With RPBE//rev-vdW-DF2, we obtain for decomposition of adsorbed RuH(PF3)3 to adsorbed RuH(PF3)2 and adsorbed PF3 on the Ru(0001) surface (remark: an earlier saddle may be higher) an activation energy (E_a) relative to the adsorbed reactant state of 0.70 eV.

Calculations on the reaction C2H4* → CH2CH* + H* on Cu(111) with optB88-vdW//rev-vdW-DF2 (remark: the same calculation in rev-vdW-DF2 missed its lab check) yield an activation energy (E_a) relative to the adsorbed reactant state of 1.51 eV and an E_TS relative to the gas-phase reactant of 1.08 eV.

Calculations on the reaction CH3CH2CH2* → CH3CHCH2* + H* on Ru/Si-terminated CsCl-type RuSi(110) with r²SCAN+rVV10//rev-vdW-DF2 (remark: the same calculation in rev-vdW-DF2 missed its lab check) yield an activation energy (E_a) relative to the adsorbed reactant state of 0.76 eV.

With RPBE//rev-vdW-DF2, we obtain for *MoO2F2 → *MoO2F + *F over Mo(110) (remark: the saddle has no imaginary mode on a rigid slab; it probably has a faster way to split) an activation energy (E_a) relative to the adsorbed reactant state of 0.48 eV and an E_TS relative to the gas-phase reactant of -2.03 eV.

Calculations on AlH(CH3)* dissociation into AlH* and CH3* on the Al/Ir-terminated IrAl(110) surface with optB88-vdW//rev-vdW-DF2 (remark: the same calculation in rev-vdW-DF2 missed its lab check; a bond is so stretched that an adsorbate may be little more than its pieces; the barrier may be far too high, as the path may not begin at the reactant's lowest pose; an earlier saddle may be higher) yield an activation energy (E_a) relative to the adsorbed reactant state of 1.48 eV.

With RPBE//rev-vdW-DF2, we obtain for the reaction Ni(Me-amd)* → Ni* + Me-amd* on Al/Ni-terminated NiAl(110) (Me-amd: N,N'-dimethylacetamidinate) (remark: the saddle has no imaginary mode on a rigid slab) an activation energy (E_a) relative to the adsorbed reactant state of 0.78 eV.

With optB88-vdW//rev-vdW-DF2, we obtain for the surface dissociation step TiF4* + * → TiF3* + F* on N/Ti-terminated TiN(100) (remark: the same calculation in rev-vdW-DF2 missed its lab check) an activation energy (E_a) relative to the adsorbed reactant state of 1.98 eV and an E_TS relative to the gas-phase reactant of -1.27 eV.

With RPBE//rev-vdW-DF2, we obtain for the surface reaction AlH3F* → AlH2F* + H* on the Al-terminated γ-TiAl(110) surface (remark: a bond is so stretched that an adsorbate may be little more than its pieces) an activation energy (E_a) relative to the adsorbed reactant state of 0.30 eV.

With RPBE//rev-vdW-DF2, we obtain for decomposition of adsorbed CH2CO to adsorbed CH2 and adsorbed CO on the Ir(111) surface an activation energy (E_a) relative to the adsorbed reactant state of 0.28 eV and an E_TS relative to the gas-phase reactant of -0.58 eV.

Calculations on H atom transfer from adsorbed CH3CH to the Si-terminated C54-TiSi2(111) surface, leaving CH2CH* with RPBE//rev-vdW-DF2 yield an activation energy (E_a) relative to the adsorbed reactant state of 0.73 eV.

Calculations on *MoF4 → *MoF3 + *F on Mo5Si3(110) (Si-terminated) with RPBE//rev-vdW-DF2 (remark: the saddle is mainly another motion than the bond's breaking; further bonds break past the saddle) yield an activation energy (E_a) relative to the adsorbed reactant state of 0.20 eV.

Calculations on dissociation of adsorbed NHNH into 2 adsorbed NH on Rh(211) with optB88-vdW//rev-vdW-DF2 (remark: the same calculation in rev-vdW-DF2 missed its lab check) yield an activation energy (E_a) relative to the adsorbed reactant state of 0.77 eV and an E_TS relative to the gas-phase reactant of -1.77 eV.

Calculations on the surface reaction Mo(NH2)I4(ads) → Mo(NH)I4(ads) + H(ads) on the Mo/N-terminated (001) plane of β-Mo2N with rev-vdW-DF2 (remark: this method missed its lab check) yield an activation energy (E_a) relative to the adsorbed reactant state of 1.20 eV.

Calculations on SiHOC(CH3)(CHC(CH3)(O))(a) → acac(a) + SiH(a) on CoSi (100) with Co/Si termination (acac: acetylacetonate) with rev-vdW-DF2 (remark: this method missed its lab check; the barrier may be too low, as DFT didn't follow the whole path) yield an activation energy (E_a) relative to the adsorbed reactant state of 1.08 eV.

Calculations on decomposition of adsorbed CHCHO to adsorbed HCO and adsorbed CH on the W(110) surface with optB88-vdW//rev-vdW-DF2 (remark: the same calculation in rev-vdW-DF2 missed its lab check) yield an activation energy (E_a) relative to the adsorbed reactant state of 0.60 eV.

With rev-vdW-DF2, we obtain for the elementary step MoO2Cl2* + * → MoO2Cl* + Cl* on tetragonal MoSi2(112) with Si termination (remark: this method missed its lab check) an activation energy (E_a) relative to the adsorbed reactant state of 0.19 eV and an E_TS relative to the gas-phase reactant of -2.78 eV.